DFT results

| compound | space group | functional | remark | formation energy [eV/atom] |
|---|---|---|---|---|
| CaAg$_{2}$Se$_{2}$ | P-3m1 | GGA-PBEsol | - | -0.83 |
| Y$_{4}$GaN$_{5}$ | Immm | GGA-PBEsol | - | -1.41 |
| SrAg$_{2}$Sn$_{3}$ | P6/mmm | MS-PBEl | - | -0.28 |
| Ba$_{3}$Ca$_{2}$SnS$_{6}$ | C2 | r²SCAN | - | -2.06 |
| Mg$_{6}$SSe$_{2}$Te$_{3}$ | Pm | AM05 | doubtful: it includes the strain energy of another functional's geometry | -1.00 |
| La2MnZnN | P4/mmm | GGA-PBEsol | - | -0.64 |
| Li2CdPbO4 | I-42m | WC | doubtful: it includes the strain energy of another functional's geometry | -1.33 |
| Y$_{3}$Ru$_{2}$Cu | P4/mmm | GGA-PBEsol | - | -0.28 |
| Na$_{2}$ScSbS$_{4}$ | P2/m | r2SCAN+D3(BJ)-ATM | - | -1.46 |
| CaCP$_{2}$ | R-3m | r²SCAN | - | -0.15 |
| MoPd$_{5}$ | Cmmm | HSE | - | -0.10 |
| C$_{2}$Si$_{3}$ | Cm | AM05 | doubtful: it includes the strain energy of another functional's geometry | 0.45 |